Relaxed structures from a DFT study of W on Hf's site next to Y on Hf's site in HfZrO4 (Pc)

They can include metastable forms and reference structures, such as a clean host or a free molecule. Learned potentials proposed many of the starting structures, and made any amorphous part.

A periodic cell (Hf22O96WYZr24, charge -1, net moment 2 μB), relaxed in DD-r2SCAN (20.5% exact exchange):
144
Lattice="-5.2573 -10.0683 5.0593 -5.2122 5.0342 -10.1186 5.2723 -5.0342 -10.1186" pbc="T T T"
Zr -0.105 -1.183 -17.705
O -1.358 -4.845 -16.433
O -1.353 0.173 -16.43
O -0.666 -2.191 -15.892
Hf -2.412 -6.204 -15.168
Hf 0.217 -3.869 -15.173
Hf -2.4 -1.179 -15.172
O -3.799 -5.213 -13.94
O -1.166 -4.853 -13.917
O -3.776 -0.183 -13.921
O -1.16 0.168 -13.914
O -4.513 -7.912 -13.356
O -1.906 -7.19 -13.352
O -4.518 -2.868 -13.372
O 0.734 -2.879 -13.369
O -1.873 -2.175 -13.382
Zr -2.743 -8.886 -12.629
Zr -5.373 -6.216 -12.63
Zr -0.124 -6.206 -12.636
Zr -2.748 -3.862 -12.639
Zr 2.505 -3.859 -12.644
Zr -0.114 -1.188 -12.642
Zr -2.746 1.166 -12.646
O -3.992 -10.265 -11.373
O -1.367 -9.887 -11.371
O -3.919 -5.302 -11.419
O 1.263 -5.222 -11.37
O -1.339 -4.829 -11.37
O 3.88 -4.836 -11.371
O -3.991 -0.167 -11.383
O -1.365 0.187 -11.378
O -3.241 -2.808 -10.89
O -5.98 -2.061 -10.905
O -3.304 -7.915 -10.795
O -5.959 -7.241 -10.842
O -0.695 -7.214 -10.828
O 1.944 -2.853 -10.836
O -0.646 -2.159 -10.81
O -3.305 2.193 -10.834
Hf -2.419 -11.243 -10.116
Hf -5.051 -8.902 -10.11
Hf 0.199 -8.889 -10.115
Hf -2.429 -6.193 -10.119
Hf 2.826 -6.197 -10.108
Hf 0.208 -3.862 -10.111
Y -5.081 -3.841 -10.099
Hf -2.411 -1.172 -10.12
Hf -5.044 1.175 -10.124
O -3.8 -10.265 -8.856
O -1.18 -9.886 -8.859
O -1.176 -4.851 -8.858
O 4.07 -4.849 -8.852
O -3.807 -0.191 -8.862
O -6.436 0.194 -8.864
O -1.176 0.193 -8.853
O -3.78 -5.269 -8.802
O 1.45 -5.21 -8.848
O -6.528 -4.918 -8.803
O -7.15 -7.243 -8.399
O -1.906 -12.23 -8.304
O -4.543 -7.923 -8.293
O 0.714 -7.902 -8.309
O -1.897 -7.208 -8.301
O 3.331 -7.193 -8.298
O 0.718 -2.872 -8.298
O -7.127 -2.189 -8.345
O -1.899 -2.166 -8.306
O -4.527 2.155 -8.302
O -4.497 -2.86 -8.138
Zr -0.13 -11.25 -7.592
Zr -2.756 -8.888 -7.589
Zr 2.481 -8.89 -7.589
Zr -5.374 -6.213 -7.583
Zr -0.134 -6.207 -7.58
Zr -8.006 -3.875 -7.599
Zr -2.757 -3.858 -7.563
Zr 2.495 -3.834 -7.562
Zr -5.387 -1.173 -7.572
Zr -0.129 -1.182 -7.581
Zr -2.755 1.171 -7.588
O -3.998 -10.254 -6.316
O 1.239 -10.254 -6.326
O -1.378 -9.88 -6.32
O -9.242 -5.214 -6.317
O -4.011 -5.23 -6.293
O 1.24 -5.209 -6.309
O -1.375 -4.851 -6.313
O -6.621 -4.84 -6.297
O -3.996 -0.195 -6.311
O -1.378 0.188 -6.316
O -0.69 -12.245 -5.778
O -3.327 -7.888 -5.771
O 1.916 -7.885 -5.775
O -5.958 -7.227 -5.789
O -0.701 -7.212 -5.769
O -8.56 -2.852 -5.767
O 1.912 -2.83 -5.753
O -0.705 -2.178 -5.76
O -3.318 2.173 -5.765
O -3.29 -2.886 -5.685
O -5.94 -2.165 -5.74
Hf 0.188 -13.927 -5.051
Hf -2.429 -11.24 -5.063
Hf -5.054 -8.903 -5.061
Hf 0.185 -8.899 -5.057
Hf -7.676 -6.198 -5.05
Hf -2.438 -6.204 -5.056
Hf -5.059 -3.86 -5.052
Hf 0.194 -3.853 -5.052
Hf -2.432 -1.17 -5.049
O -3.815 -10.261 -3.799
O -1.197 -9.878 -3.794
O -9.056 -5.22 -3.796
O -3.828 -5.229 -3.788
O -6.438 -4.85 -3.787
O -1.21 -4.84 -3.806
O -3.821 -0.192 -3.793
O -1.202 0.193 -3.796
O -1.913 -12.253 -3.292
O -1.937 -7.204 -3.268
O -4.554 -7.915 -3.248
O -7.167 -7.198 -3.246
O -4.565 -2.877 -3.225
O 0.678 -2.893 -3.22
O -1.93 -2.141 -3.221
Zr -2.775 -8.904 -2.517
Zr -5.391 -6.218 -2.52
Zr -0.167 -6.203 -2.532
Zr -2.783 -3.844 -2.536
Zr -0.152 -1.181 -2.52
O -1.473 -9.977 -1.27
O -4.019 -5.215 -1.255
O -1.405 -4.765 -1.265
O -4.017 -10.275 -1.247
O -3.342 -7.888 -0.713
O -5.957 -7.22 -0.705
O -3.342 -2.843 -0.7
O -0.702 -2.151 -0.678
W -2.432 -11.241 0.044
Hf -5.062 -8.915 -0.004
Hf -2.447 -6.181 -0.02
O -3.861 -10.305 1.25
O -3.841 -5.221 1.264
O -4.554 -7.924 1.809

A periodic cell (Hf22O96WYZr24, charge +1), relaxed in r2SCAN:
144
Lattice="-5.2808 -10.1022 5.078 -5.2348 5.0511 -10.1561 5.2962 -5.0511 -10.1561" pbc="T T T"
Zr -0.074 -1.128 -17.839
O -1.312 -4.827 -16.459
O -1.262 0.165 -16.529
O -0.547 -2.423 -15.902
Hf -2.419 -6.233 -15.249
W 0.245 -3.896 -15.231
Y -2.486 -1.201 -15.181
O -3.76 -5.219 -13.968
O -1.035 -4.808 -14.049
O -3.878 -0.118 -13.886
O -1.134 0.222 -13.907
O 0.687 -2.934 -13.572
O -4.508 -2.837 -13.461
O -4.525 -7.933 -13.418
O -1.898 -7.166 -13.41
O -1.856 -2.185 -13.236
Zr -2.737 -8.897 -12.692
Zr -5.392 -6.244 -12.683
Zr -0.092 -6.249 -12.678
Zr 2.544 -3.88 -12.697
Zr -0.128 -1.167 -12.656
Zr -2.754 1.194 -12.665
Zr -2.779 -3.844 -12.643
O -3.973 -10.361 -11.406
O -1.363 -9.909 -11.418
O -4.021 -5.246 -11.407
O 1.269 -5.235 -11.425
O -1.369 -4.866 -11.444
O 3.884 -4.863 -11.416
O -4.007 -0.195 -11.353
O -1.367 0.188 -11.387
O -3.318 -7.933 -10.872
O -5.952 -7.252 -10.857
O -0.688 -7.243 -10.884
O 1.914 -2.827 -10.947
O -5.962 -2.2 -10.862
O -3.332 -2.872 -10.835
O -0.669 -2.172 -10.801
O -3.318 2.193 -10.84
Hf -5.066 -8.956 -10.154
Hf 0.205 -8.932 -10.165
Hf -2.431 -6.231 -10.163
Hf 2.839 -6.232 -10.151
Hf -2.417 -11.262 -10.146
Hf -5.079 -3.888 -10.147
Hf 0.216 -3.873 -10.145
Hf -2.427 -1.176 -10.135
Hf -5.056 1.179 -10.122
O -3.819 -10.311 -8.878
O -1.195 -9.923 -8.904
O -3.813 -5.248 -8.893
O 1.468 -5.236 -8.895
O -6.449 -4.861 -8.88
O -1.181 -4.864 -8.904
O 4.09 -4.856 -8.92
O -6.443 0.176 -8.88
O -1.185 0.206 -8.87
O -3.8 -0.201 -8.815
O 0.716 -7.927 -8.372
O -1.918 -7.223 -8.353
O -1.939 -12.273 -8.336
O -4.541 -7.931 -8.342
O -7.187 -7.206 -8.314
O 3.372 -7.21 -8.302
O -4.565 -2.893 -8.337
O 0.736 -2.876 -8.349
O -7.194 -2.155 -8.325
O -1.917 -2.169 -8.322
O -4.529 2.176 -8.312
Zr -0.139 -11.291 -7.624
Zr -2.774 -8.913 -7.613
Zr 2.475 -8.922 -7.63
Zr -5.393 -6.242 -7.613
Zr -0.14 -6.231 -7.615
Zr -8.029 -3.876 -7.616
Zr -2.77 -3.876 -7.625
Zr 2.511 -3.881 -7.586
Zr -5.421 -1.208 -7.619
Zr -0.131 -1.189 -7.621
Zr -2.744 1.201 -7.611
O 1.257 -10.374 -6.351
O 1.175 -5.176 -6.366
O -4.019 -10.275 -6.323
O -1.383 -9.915 -6.338
O -9.282 -5.234 -6.33
O -4.028 -5.226 -6.337
O -6.653 -4.858 -6.334
O -1.421 -4.861 -6.334
O -4.137 -0.093 -6.258
O -1.43 0.162 -6.327
O 1.898 -8.035 -5.869
O -0.717 -12.3 -5.795
O -3.341 -7.902 -5.792
O -5.968 -7.233 -5.77
O -0.699 -7.242 -5.789
O -8.588 -2.873 -5.77
O 1.946 -2.873 -5.768
O -3.364 -2.813 -5.819
O -5.981 -2.189 -5.797
O -0.694 -2.19 -5.78
O -3.355 2.093 -5.666
Hf 0.191 -13.96 -5.087
Hf -2.446 -11.274 -5.077
Hf -5.073 -8.922 -5.066
Hf 0.201 -8.948 -5.093
Hf -7.703 -6.217 -5.083
Hf -2.443 -6.228 -5.077
Hf -5.08 -3.88 -5.091
Hf 0.178 -3.874 -5.06
Hf -2.408 -1.209 -5.05
O -3.824 -10.285 -3.806
O -1.185 -9.924 -3.802
O -9.098 -5.232 -3.81
O -3.844 -5.239 -3.819
O -6.47 -4.844 -3.812
O -1.228 -4.846 -3.806
O -3.822 -0.166 -3.84
O -1.183 0.187 -3.804
O -1.933 -12.286 -3.27
O -4.568 -7.931 -3.251
O -1.932 -7.214 -3.253
O -4.56 -2.877 -3.274
O 0.702 -2.84 -3.251
O -7.211 -7.203 -3.245
O -1.938 -2.159 -3.249
Zr -2.778 -8.917 -2.529
Zr -5.413 -6.226 -2.543
Zr -0.155 -6.212 -2.526
Zr -2.783 -3.883 -2.538
Zr -0.134 -1.175 -2.521
O -4.054 -10.292 -1.253
O -4.035 -5.244 -1.267
O -1.417 -9.924 -1.249
O -1.404 -4.853 -1.248
O -3.363 -7.909 -0.701
O -6.023 -7.266 -0.727
O -3.352 -2.86 -0.717
O -0.707 -2.185 -0.678
Hf -2.462 -11.286 0.014
Hf -5.092 -8.932 0.001
Hf -2.459 -6.225 -0.004
O -3.862 -5.247 1.248
O -3.839 -10.283 1.269
O -4.589 -7.941 1.823

A periodic cell (Hf22O96WYZr24, net moment 1 μB), relaxed in r2SCAN:
144
Lattice="-5.2808 -10.1022 5.078 -5.2348 5.0511 -10.1561 5.2962 -5.0511 -10.1561" pbc="T T T"
Zr -0.111 -1.182 -17.775
O -1.426 -4.935 -16.527
O -1.349 0.274 -16.503
O -0.732 -2.075 -16.029
Hf -2.406 -1.147 -15.255
Hf -2.425 -6.241 -15.221
Y 0.175 -3.84 -15.205
O -3.827 -5.258 -13.966
O -3.799 -0.183 -13.963
O -1.157 0.184 -13.971
O -1.242 -4.934 -13.91
O -1.874 -2.203 -13.459
O -4.549 -7.944 -13.416
O -1.904 -7.269 -13.421
O -4.53 -2.887 -13.414
O 0.769 -2.879 -13.235
Zr -2.768 -8.928 -12.686
Zr -5.383 -6.232 -12.685
Zr -0.124 -6.243 -12.689
Zr -2.752 -3.887 -12.699
Zr 2.502 -3.882 -12.667
Zr -0.129 -1.188 -12.671
Zr -2.752 1.182 -12.692
O -3.979 -10.312 -11.385
O -1.439 -10.005 -11.376
O -4.003 -5.238 -11.408
O 1.258 -5.244 -11.398
O -1.37 -4.866 -11.388
O 3.893 -4.872 -11.412
O -4.013 -0.188 -11.42
O -1.381 0.187 -11.409
O -3.327 -7.908 -10.868
O -0.707 -7.275 -10.878
O -3.32 -2.862 -10.863
O -5.958 -2.196 -10.869
O -3.318 2.19 -10.865
O -5.936 -7.221 -10.839
O 1.972 -2.885 -10.798
O -0.69 -2.181 -10.838
Hf -5.055 -8.932 -10.163
Hf 2.836 -6.224 -10.155
Hf 0.202 -3.877 -10.151
Hf -2.437 -1.18 -10.151
Hf -5.065 1.173 -10.159
W -2.39 -11.286 -10.146
Hf 0.222 -8.916 -10.142
Hf -2.432 -6.223 -10.149
Hf -5.06 -3.874 -10.148
O -3.764 -10.352 -8.915
O -1.194 -9.903 -8.903
O -3.816 -5.247 -8.883
O 1.442 -5.248 -8.883
O -6.443 -4.865 -8.881
O -1.184 -4.86 -8.879
O 4.075 -4.859 -8.899
O -3.819 -0.186 -8.911
O -6.439 0.186 -8.893
O -1.186 0.189 -8.889
O -1.96 -12.215 -8.465
O 3.341 -7.225 -8.363
O -7.183 -2.182 -8.353
O -4.553 -7.971 -8.327
O 0.703 -7.941 -8.338
O -7.185 -7.215 -8.331
O -1.922 -7.215 -8.332
O -4.553 -2.884 -8.331
O 0.7 -2.884 -8.322
O -1.929 -2.156 -8.319
O -4.546 2.166 -8.341
Zr -0.117 -11.266 -7.619
Zr -2.762 -8.923 -7.62
Zr 2.505 -8.917 -7.606
Zr -5.396 -6.243 -7.614
Zr -0.134 -6.226 -7.61
Zr -8.029 -3.87 -7.609
Zr -2.77 -3.864 -7.603
Zr 2.494 -3.859 -7.627
Zr -5.392 -1.173 -7.597
Zr -0.132 -1.18 -7.609
Zr -2.754 1.167 -7.645
O -3.937 -0.209 -6.374
O -4.02 -10.293 -6.341
O 1.212 -10.288 -6.332
O -1.394 -9.918 -6.344
O -9.291 -5.246 -6.337
O -4.023 -5.244 -6.332
O 1.249 -5.233 -6.335
O -6.656 -4.866 -6.324
O -1.384 -4.858 -6.332
O -1.36 0.237 -6.328
O -3.262 2.381 -5.864
O -0.728 -12.316 -5.845
O -3.334 -7.917 -5.782
O 1.926 -7.911 -5.786
O -5.962 -7.246 -5.793
O -0.705 -7.239 -5.788
O -8.614 -2.866 -5.793
O -3.327 -2.875 -5.762
O 1.928 -2.851 -5.786
O -5.96 -2.197 -5.777
O -0.702 -2.171 -5.781
Hf 0.183 -13.987 -5.087
Hf -2.442 -11.274 -5.072
Hf -5.076 -8.931 -5.081
Hf 0.186 -8.921 -5.075
Hf -7.704 -6.233 -5.071
Hf -2.441 -6.225 -5.079
Hf -5.074 -3.88 -5.067
Hf 0.191 -3.866 -5.075
Hf -2.449 -1.157 -5.082
O -3.834 -10.294 -3.814
O -1.203 -9.911 -3.814
O -3.827 -5.257 -3.805
O -9.088 -5.235 -3.814
O -6.45 -4.868 -3.781
O -1.194 -4.864 -3.814
O -3.795 -0.228 -3.756
O -1.2 0.205 -3.805
O -1.929 -12.255 -3.251
O -4.574 -7.948 -3.251
O -7.174 -7.233 -3.28
O -1.935 -7.222 -3.263
O 0.705 -2.879 -3.263
O -1.923 -2.177 -3.26
O -4.569 -2.899 -3.249
Zr -2.78 -8.924 -2.538
Zr -5.402 -6.245 -2.539
Zr -0.148 -6.234 -2.541
Zr -2.781 -3.866 -2.54
Zr -0.155 -1.186 -2.538
O -4.026 -10.29 -1.257
O -1.404 -9.905 -1.254
O -4.057 -5.224 -1.255
O -1.412 -4.867 -1.26
O -3.38 -7.891 -0.723
O -3.353 -2.859 -0.707
O -0.72 -2.193 -0.716
O -5.999 -7.184 -0.638
Hf -2.451 -11.278 0.003
Hf -5.085 -8.937 0.007
Hf -2.452 -6.227 0.003
O -3.847 -10.279 1.261
O -3.839 -5.242 1.273
O -4.602 -7.931 1.826

A periodic cell (Hf22O96WYZr24, charge -1, net moment 2 μB), relaxed in r2SCAN:
144
Lattice="-5.2808 -10.1022 5.078 -5.2348 5.0511 -10.1561 5.2962 -5.0511 -10.1561" pbc="T T T"
Zr -0.103 -1.187 -17.773
O -1.366 -4.86 -16.491
O -1.36 0.174 -16.488
O -0.668 -2.201 -15.948
Hf -2.42 -6.225 -15.227
Hf 0.22 -3.882 -15.232
Hf -2.408 -1.183 -15.23
O -3.81 -5.233 -13.992
O -1.165 -4.867 -13.968
O -3.788 -0.188 -13.971
O -1.16 0.172 -13.965
O -4.536 -7.94 -13.407
O -1.917 -7.212 -13.402
O -4.542 -2.88 -13.422
O 0.734 -2.891 -13.42
O -1.885 -2.181 -13.432
Zr -2.754 -8.916 -12.679
Zr -5.394 -6.237 -12.681
Zr -0.122 -6.227 -12.686
Zr -2.758 -3.876 -12.689
Zr 2.518 -3.873 -12.693
Zr -0.113 -1.192 -12.691
Zr -2.757 1.17 -12.694
O -3.936 -5.322 -11.458
O -4.012 -10.3 -11.412
O -1.375 -9.92 -11.41
O 1.266 -5.24 -11.409
O 3.895 -4.852 -11.409
O -1.347 -4.844 -11.41
O -4.011 -0.168 -11.421
O -1.374 0.188 -11.417
O -5.983 -7.266 -10.881
O -0.698 -7.241 -10.867
O 1.952 -2.859 -10.875
O -3.255 -2.814 -10.931
O -6.007 -2.07 -10.944
O -3.32 2.203 -10.871
O -3.318 -7.94 -10.832
O -0.648 -2.169 -10.848
Hf -2.428 -11.281 -10.155
Hf -5.071 -8.933 -10.15
Hf 0.202 -8.919 -10.154
Hf -2.437 -6.214 -10.16
Hf 0.211 -3.875 -10.151
Hf -2.421 -1.176 -10.16
Hf -5.065 1.179 -10.164
Hf 2.84 -6.218 -10.148
Y -5.099 -3.856 -10.139
O -3.812 -10.303 -8.888
O -1.18 -9.916 -8.892
O 1.462 -5.23 -8.879
O -1.176 -4.865 -8.891
O 4.093 -4.863 -8.884
O -3.819 -0.195 -8.894
O -6.46 0.197 -8.897
O -1.177 0.196 -8.886
O -3.791 -5.289 -8.836
O -6.554 -4.932 -8.833
O -7.185 -7.266 -8.436
O -7.163 -2.194 -8.377
O -1.917 -12.269 -8.335
O -4.566 -7.951 -8.326
O 0.714 -7.931 -8.341
O -1.908 -7.23 -8.332
O 3.342 -7.215 -8.329
O 0.718 -2.884 -8.329
O -1.911 -2.171 -8.337
O -4.551 2.16 -8.332
O -4.52 -2.872 -8.168
Zr -0.129 -11.288 -7.623
Zr -2.767 -8.918 -7.621
Zr 2.493 -8.92 -7.62
Zr -5.397 -6.235 -7.613
Zr -0.133 -6.226 -7.611
Zr -8.041 -3.888 -7.629
Zr -2.768 -3.871 -7.593
Zr 2.508 -3.847 -7.592
Zr -5.411 -1.176 -7.603
Zr -0.129 -1.186 -7.612
Zr -2.766 1.174 -7.619
O -4.019 -10.289 -6.337
O 1.241 -10.289 -6.346
O -1.386 -9.913 -6.34
O -9.287 -5.232 -6.337
O -4.032 -5.248 -6.314
O 1.242 -5.224 -6.328
O -6.653 -4.855 -6.316
O -1.385 -4.867 -6.334
O -4.016 -0.196 -6.33
O -1.386 0.189 -6.337
O -0.693 -12.289 -5.797
O -3.343 -7.912 -5.79
O 1.924 -7.908 -5.795
O -5.985 -7.255 -5.809
O -0.704 -7.239 -5.787
O -8.598 -2.858 -5.787
O 1.922 -2.835 -5.767
O -5.967 -2.174 -5.759
O -0.708 -2.188 -5.779
O -3.333 2.183 -5.785
O -3.306 -2.892 -5.703
Hf 0.19 -13.973 -5.072
Hf -2.438 -11.278 -5.085
Hf -5.075 -8.933 -5.083
Hf 0.187 -8.929 -5.079
Hf -7.709 -6.219 -5.071
Hf -2.448 -6.225 -5.078
Hf -5.081 -3.873 -5.073
Hf 0.196 -3.865 -5.071
Hf -2.441 -1.174 -5.07
O -3.828 -10.298 -3.813
O -1.198 -9.907 -3.807
O -3.841 -5.251 -3.803
O -9.091 -5.24 -3.809
O -6.462 -4.864 -3.8
O -1.211 -4.854 -3.82
O -3.833 -0.196 -3.807
O -1.202 0.196 -3.81
O -1.925 -12.292 -3.306
O -4.578 -7.944 -3.261
O -7.202 -7.22 -3.259
O -1.949 -7.226 -3.281
O -4.589 -2.889 -3.237
O 0.677 -2.906 -3.231
O -1.941 -2.147 -3.234
Zr -2.787 -8.932 -2.53
Zr -5.414 -6.239 -2.532
Zr -0.167 -6.224 -2.544
Zr -2.795 -3.858 -2.549
Zr -0.152 -1.186 -2.531
O -1.481 -10.01 -1.271
O -4.039 -5.233 -1.256
O -1.415 -4.779 -1.267
O -4.038 -10.312 -1.248
O -3.357 -7.912 -0.714
O -5.983 -7.248 -0.705
O -3.358 -2.849 -0.7
O -0.705 -2.161 -0.677
W -2.441 -11.279 0.043
Hf -5.083 -8.945 -0.007
Hf -2.457 -6.202 -0.023
O -3.874 -10.346 1.256
O -3.854 -5.241 1.269
O -4.578 -7.953 1.815
